First-principles data

Q: What does LAK on r²SCAN geometries give for an H on metal at an O vacancy holding one H (charge -1; with two electrons trapped on metals) in amorphous In-Zn oxide (In:Zn = 5:1) (remark: such values missed their lab check, which had only other elements; a learned potential made the glass; most sites may ionize in a larger cell; some sites aren't minima in HSE06; most sites are probably less stable than at charge +1)?
A: The mean abs(C_Q) for ²H over 13 sites is 0.054 MHz, the magnitude of the ²H NQCC C_Q, lowest of 13 sites is 0.020 MHz, the max. absolute ²H QCC (C_Q, 13 sites) is 0.080 MHz and the standard deviation (1σ) of the magnitude of the ²H quadrupolar coupling constant C_Q over 13 sites is 0.019 MHz.